First-principles data

α-cristobalite SiO2(101) surface with 4.9 single silanol groups per nm², band of the antisymmetric Si-O stretch of O bonded to two Si (one mode per cell) at the reacting site after the step O-H* + SiMe3Cl → O-SiMe2Cl* + CH4, in-plane cell area of 1.6 nm²
functional: DFT (PBEsol)
remark: not checked against measurements; the product may have lower forms
surface-normal component of the infrared intensity per cell: 330 km/mol

Si(001)-2×1 with all other surface sites capped by H, band of the Ge-Si stretch of SiH2 bonded to C and Ge (one mode per cell) at the reacting site after the step SiH3CH3(g) → SiH2CH3* + H* (at the two atoms of one dimer (bare Ge and bare Ge)), in-plane cell area of 2.4 nm²
functional: DFT (PBEsol)
remark: not checked against measurements; the product may have lower forms; rough, from few k-points
in-plane infrared intensity I_x + I_y per cell: 0.7 km/mol